Simulation summary

r2SCAN run on silver aluminium oxide (No. 194) finished: Δa/a_0 in percent at a ΔV/V_0 of 1% = 0.38, percent c-axis strain at 1% volumetric strain = 0.24
r2SCAN run on TlHf2C MAX phase finished: Δa/a_0 in percent at a ΔV/V_0 of 1% = 0.31, percent c-axis strain at 1% volumetric strain = 0.38
r2SCAN run on In3Sc7N2 (No. 65) finished: Δa/a_0 in percent at a ΔV/V_0 of 1% = 0.31, axial strain ε_b (%) at a volume strain of 1% = 0.42, percent c-axis strain at 1% volumetric strain = 0.27
r²SCAN+rVV10 run on Mo3BaTe3 (No. 176) finished: Δa/a_0 in percent at a ΔV/V_0 of 1% = 0.44, percent c-axis strain at 1% volumetric strain = 0.12
r²SCAN+U run on NiPbF6 (No. 148) finished: Δa/a_0 in percent at a ΔV/V_0 of 1% = 0.52, percent c-axis strain at 1% volumetric strain = -0.03
r2SCAN run on RhCaSr3O6 (No. 167) finished: Δa/a_0 in percent at a ΔV/V_0 of 1% = 0.37, percent c-axis strain at 1% volumetric strain = 0.27
r²SCAN+rVV10 run on α-diantimony tritelluride finished: Δa/a_0 in percent at a ΔV/V_0 of 1% = 0.17, percent c-axis strain at 1% volumetric strain = 0.65
r2SCAN run on orthorhombic MnCoSi (Pnma) finished: Δa/a_0 in percent at a ΔV/V_0 of 1% = 0.51, axial strain ε_b (%) at a volume strain of 1% = 0.36, percent c-axis strain at 1% volumetric strain = 0.13